First-principles data

1. low quartz (O2Si), complex of an interstitial Cu atom and a C dopant on a Si site, in the q = +1 charge state: r²SCAN Bader charge of Si (mean over 2 atoms 3.6 Å from the defect's centre) 3.26 e, Bader charge of Si (mean over 2 atoms 3.7 Å from the defect's centre) 3.25 e, Bader charge of Si (one atom 4.1 Å from the defect's centre) 3.25 e
2. pristine NiSi(010) in the Pnma setting with b as the smallest lattice parameter, Si atom (bonded to 2 H and 2 Cl, and to Si of the surface) of intact adsorbed SiH2Cl2, at a coverage of 0.89/nm²: r2SCAN on r2SCAN+rVV10 geometries (remark: the thin slab distorts; the surface is metastable, as it has a lower form; at best metastable, as a reacted form is lower) Bader charge of Si (ground state) 1.70 e, Bader charge of Si (with the core hole, counting its charge) 0.69 e, adsorbate's gain of Bader electrons with the core hole (which overstates the charge transfer) 1.00